DFT results

DFT-PBE predicts that ordered Hf0.5Zr0.5C (R-3m, no. 166) (-2.4% strain applied along the [1-100] axis) has a volume of 13 Å³ per atom.